Within r2SCAN, the (100) surface of YRh2Si2 in I4/mmm (6.0 Å film) is found to have a density of states within about 0.2 eV of the Fermi energy of 0.545 states/eV per atom.